Computed values

Task: estimate the r²SCAN result for a free-standing 0.43 nm diameter [100] nanowire of CuAl2 in I4/mcm (6 atoms per repeat, as Al4Cu2, 300 K, current along the wire) (remark: not checked against measurements; partly reconstructed from the ideal cut).
Answer: ballistic conductance 2.01 G₀, ballistic conductance per cross-sectional area 1.08 ×10¹⁵ S/m², ratio to the bulk's ballistic conductance per area 1.17 and ratio to the bulk's conductivity (at the same constant relaxation time) 1.04